Calculated properties

DFT-PBEsol predicts that a (100) film of intermetallic Y<sub>4</sub>Ru<sub>3</sub>Ni (about 7 Å thick ({110} on the underlying cubic axes), with Pd for the outermost Ni) has an average distance from each atom to its closest neighbor of 2.823 Å, a vertical height h between the lowest and highest atoms of 4.908 Å and a first-neighbor distance from a substitutional site to the film's host atoms of 2.840 Å.
HSE03 gives Pd4Sc2LaMg(11-20) (R-3m) (11.4 Å slab) a work function of 3.55 eV.